silicon-I, substitutional Pd (PdSi), charge +1, spin 1/2, about C3v symmetry, nucleus: Si with 3 Si at 2.34 Å and 1 Pd at 2.40 Å, with the most spin
functional: HSE06
remark: the isotropic part lacks core polarization
eigenvalue of A(²⁹Si) closest to zero: -64.0 MHz
intermediate-magnitude principal value of the ²⁹Si hyperfine tensor: -64.0 MHz
²⁹Si principal hyperfine coupling constant of largest magnitude: -175 MHz